LaRh2IrB [P4/mmm] by r²SCAN => interband ε2 (0.5 eV) 18, interband ε2 (0.75 eV) 12, interband ε2 (1 eV) 8.4, interband ε2 (1.25 eV) 16, interband ε2 (1.5 eV) 26, interband ε2 (2 eV) 21
Mg2CoGa8 [P4/mmm] by r²SCAN => interband ε2 (0.5 eV) 128, interband ε2 (0.75 eV) 108, interband ε2 (1 eV) 73, interband ε2 (1.25 eV) 56, interband ε2 (1.5 eV) 45, interband ε2 (2 eV) 40
MgMnGa2 [P4/mmm] by r²SCAN => interband ε2 (0.5 eV) 60, interband ε2 (0.75 eV) 46, interband ε2 (1 eV) 51, interband ε2 (1.25 eV) 34, interband ε2 (1.5 eV) 35, interband ε2 (2 eV) 28
Pd9Cu2Sn [P4/mmm] by r²SCAN => interband ε2 (0.5 eV) 187, interband ε2 (0.75 eV) 74, interband ε2 (1 eV) 42, interband ε2 (1.25 eV) 32, interband ε2 (1.5 eV) 26, interband ε2 (2 eV) 17